Computed values

According to DFT-HSE06, Cu2CdSnSeSTe2 (Cm, monoclinic) has an energy of mixing from Cu2CdSnSe2Te2 and Cu2CdSnS2Te2 in the Fmm2 structure of -1.555 meV/atom.